Q: What does DFT (PBEsol) give for a Sr2PtAgAs2(11-20) slab (P-6m2) (8.7 Å thick film)?
A: The surface energy is 1.0 J/m^2.